Simulation summary

Q: What does DFT-PBEsol give for In2BNP2 (Cm) (-2.25% uniaxial strain along [001], other dimensions held)?
A: The lowest optical phonon frequency at Γ (imaginary shown as negative) is 62.53 cm-1.

Q: What does rVV10 give for CuSnSeS2 (C2/m, monoclinic)?
A: The lowest optical phonon frequency at Γ (imaginary shown as negative) is 36.90 cm-1.